Calculated properties

According to r²SCAN+rVV10//rev-vdW-DF2, the reaction CCHOH* → CCHO* + H* on Ir(111) (remark: not checked against measurements) has an energy change of the surface reaction, each species adsorbed on its own of 0.29 eV.

At the optB88-vdW//rev-vdW-DF2 level, the reaction Ru(dmbd)* + O* → Ru(CH3C(CH)C(CH2)CH3)* + OH* on Ru(10-15) (dmbd: 2,3-dimethylbutadiene) (remark: this method puts whole depositions too far uphill) shows an energy change of the surface reaction, each species adsorbed on its own of 0.27 eV.

At the rev-vdW-DF2 level, the reaction CF3CO* → CF3* + CO* on Rh(111) precovered with 6.0 O per nm² (1.01 nm² cell) (remark: not checked against measurements) shows an energy change of the surface reaction, each species adsorbed on its own of -0.88 eV.

At the optB88-vdW//rev-vdW-DF2 level, decomposition of adsorbed SiBr2(CH3)2 to adsorbed SiBr2CH3 and adsorbed CH3 on the Mo(110) surface (remark: not checked against measurements) shows an energy change of the surface reaction, each species adsorbed on its own of -0.11 eV.